formula; symmetry; case; theory; remark; energy measured from that of the P3m1 ordering with an unlike-pair fraction of 17% [meV per atom]
ordered Mg0.5Zn0.5O; P3m1, no. 156; P3m1 order with 33% unlike pairs; MACE-MPA-0 (machine-learned potential); -; -2.029
Ga2AlN3; P6_3mc, no. 186; -; optB88-vdW; doubtful: it includes the strain energy of another functional's geometry; -0.075